r2SCAN-D4/SMD//B3LYP-D4 with no outer waters run on formation of [Ru(C2H5O7P2)(OH)(H2O)2] from [Ru(OH)4(H2O)2] and C2H8O7P2 in aqueous solution with release of 3 H2O, ligand, in any protonation state: 1-hydroxyethane-1,1-diphosphonate (remark: not checked against measurements, and ωB97M-V/SMD's mean absolute error on binding constants is 9.3 log units) finished: logarithmic equilibrium constant log K at 25 °C = 17.5